Computed values

formula & space group & system & functional & energy of substitution [eV] \\
\hline
delta-Al3Ni2 & P-3m1 & Sc substituting for Al (6-fold site), 1 in 18 & DFT (r2SCAN) & 0.9 \\